First-principles data

[HSE06 on r2SCAN geometries] amorphous InGaZnO4 quenched at 3 K/ps, O atom (bonded to 1 In, 2 Ga and 1 Zn; to 1 In, 1 Ga and 1 Zn without the defect; 3.43 Å from the defect) at an O vacancy (charge +2; the missing O was bonded to 3 In; nearest metals In at 2.2 Å, In at 2.3 Å, In at 2.4 Å, Zn at 2.8 Å and Ga at 3.4 Å) (remark: such values missed their lab check; a learned potential made the glass; includes a lasting rearrangement of the glass): ¹⁷O quadrupole coupling constant (C_Q) = 3.14 MHz